First-principles data

Crystal; Symmetry; Method; Result
trigonal Ac₂Cl₂Sn; P3̄m1; r2SCAN+rVV10; "Cl quadrupolar coupling constant CQ (absolute value) 0.211 MHz; max. NQR freq. (Cl) 0.106 MHz"
Hf2NbGa; P4/mmm; r2SCAN meta-GGA; "Nb quadrupolar coupling constant CQ (absolute value) 62.9 MHz; max. NQR freq. (Nb) 10.5 MHz; EFG tensor eigenvalue Vzz for Ga -3.43 ×10²¹ V/m²; η of the EFG at Ga 0.00; Ga quadrupolar coupling constant CQ (absolute value) 14.2 MHz; max. NQR freq. (Ga) 7.09 MHz"
tetragonal La₂O₈Ti₂Zn; P4̄m2; r2SCAN meta-GGA; "Zn quadrupolar coupling constant CQ (absolute value) 22.9 MHz; max. NQR freq. (Zn) 6.86 MHz; EFG tensor eigenvalue Vzz for Ti 3.53 ×10²¹ V/m²; η of the EFG at Ti 0.04; Ti quadrupolar coupling constant CQ (absolute value) 21.1 MHz; max. NQR freq. (Ti) 4.51 MHz"
tetragonal AsCoNdO; P4/nmm; r2SCAN meta-GGA; "As quadrupolar coupling constant CQ (absolute value) 2.83 MHz; max. NQR freq. (As) 1.41 MHz; EFG tensor eigenvalue Vzz for O 1.32 ×10²¹ V/m²; η of the EFG at O 0.00; O quadrupolar coupling constant CQ (absolute value) 0.817 MHz; max. NQR freq. (O) 0.245 MHz"
orthorhombic AlSc₃Zn₂; Cmmm; r2SCAN meta-GGA; "Al quadrupolar coupling constant CQ (absolute value) 1.54 MHz; max. NQR freq. (Al) 0.431 MHz"
tetragonal Br₅Cs₂OU; I4mm; r2SCAN+U; "O quadrupolar coupling constant CQ (absolute value) 0.114 MHz; max. NQR freq. (O) 0.034 MHz"
ZnIn6Sb2; P-62m; r2SCAN+rVV10; "Sb quadrupolar coupling constant CQ (absolute value) 96.8 MHz; max. NQR freq. (Sb) 29.0 MHz"
orthorhombic B₂Ti₂Zn; Cmmm; r2SCAN meta-GGA; "Zn quadrupolar coupling constant CQ (absolute value) 1.08 MHz; max. NQR freq. (Zn) 0.325 MHz; EFG tensor eigenvalue Vzz for B 0.46 ×10²¹ V/m²; η of the EFG at B 0.47; B quadrupolar coupling constant CQ (absolute value) 0.447 MHz; max. NQR freq. (B) 0.231 MHz"